compound & space group & theory & remark & result \\
\hline
Na$_2$Li$_4$Ac$_2$BiSb$_3$ & Cm & GGA-PBEsol & - & calculated direct gap E$_g$,dir 0.297 eV \\
Pb$_3$In$_2$O$_5$Se & P4/mmm & HSE & - & calculated direct gap E$_g$,dir 1.432 eV \\
CsNa$_2$TaSe$_3$O & Cm & GGA-PBEsol & - & electron effective mass 1.41 m_e \\
NaBaHgSb & F-43m & HSE & doubtful & hole eff. mass (directional harmonic avg.) 0.914 m_e \\
Ge9Sn & I-4 & r²SCAN & - & mean atomic volume 24 A^3/atom \\
WCo$_5$ & Cmmm & v2-sregTM & - & calculated bandgap 0.0 eV \\
Sn$_3$Pb$_5$O$_8$ & I4mm & DFT-LDA & - & mean atomic volume 18 A^3/atom \\
Ga$_2$Al$_3$PAs$_4$ & Imm2 & PET-OMat-S (machine-learned potential) & - & incompressibility 67 GPa \\